Computed values

1. LaCuIn<sub>2</sub> (I4/mmm, #139): DFT (r2SCAN) interband ε2 (0.5 eV) 53, interband ε2 (0.75 eV) 48, interband ε2 (1 eV) 57, interband ε2 (1.25 eV) 46, interband ε2 (1.5 eV) 35, interband ε2 (2 eV) 17
2. LaY3Se4 (P63/mmc): r2SCAN+rVV10 permittivity at 633 nm (ε1) -4.7, permittivity at 633 nm (ε2) 2.8
3. WNi12Sn3 (P4/mmm): DFT (r2SCAN) formation energy -0.10 eV per atom
4. Hf3Zr2Rh3 (Immm): DFT (r2SCAN) plasma frequency 4.14 eV, rms Fermi velocity 4.67 ×10⁵ m/s, resistivity times mean free path 14.3 ×10⁻¹⁶ Ω m², lowest plasma frequency 2.61 eV, highest plasma frequency 5.35 eV, resistivity times mean free path along best axis 8.69 ×10⁻¹⁶ Ω m²